Q: What does rev-vdW-DF2 give for cubic Nb<sub>6</sub>InBi in Pm-3 (remark: doubtful: it includes the strain energy of another functional's geometry)?
A: The enthalpy of mixing ΔH<sub>mix</sub> from the Pm-3n end members Nb<sub>3</sub>In and Nb<sub>3</sub>Bi is 7.973 meV/atom.